First-principles data

Compound & Space group & System & Method & Remark & Result \\
\hline
WMoS$_2$Te$_2$ & P2/m, monoclinic & - & DFT-LDA & doubtful: it includes the strain energy of another functional's geometry & formation enthalpy -0.56 eV atom⁻¹ \\
MgCd$_4$Zn$_3$O$_8$ & P3m1, trigonal & neutral interstitial oxygen, relative to the pure elements, supercell of 48 atoms & DFT (PBEsol) & - & energy of formation 1.00 eV \\
SrMgCu2Ga2 & P-3m1 & (11-20) surface, 4.3 Å film & optB88-vdW & - & work function φ 3.97 eV \\
NaTlO2 & P63/mmc & neutral Na vacancy, 32-atom cell, from the pure elements & r2SCAN meta-GGA & - & energy of formation 4.26 eV \\
HfPt3Se8 & - & Fe substituting for Pt (site 2 of 2) in a sheet, 1 in 9 & DFT (PBEsol) & - & work function φ 5.17 eV \\
Ba3HfTi2O9 & P-3m1 & neutral Ba vacancy (site 2 of 2), 30-atom cell & DFT (PBEsol) & - & average outward displacement of the defect's nearest neighbors 0.025 Å; largest host-atom relaxation distance 0.110 Å \\
Ba$_2$In$_7$Al & P$\bar{4}$m2, tetragonal & neutral barium vacancy, supercell size: 30 atoms & SOGGA11 & - & density of states N(E) averaged over approximately E$_F$ ± 0.4 eV 0.312 states/eV per atom \\
Co$_3$Ga$_2$Al & P4/mmm, tetragonal & - & r2SCAN meta-GGA & - & lattice constant a 2.839 Å; cell length c 8.498 Å; calculated density 8.320 g/cm^3; mean nearest-neighbour (NN) spacing 2.455 Å; minimum distance between any two atoms 2.453 Å \\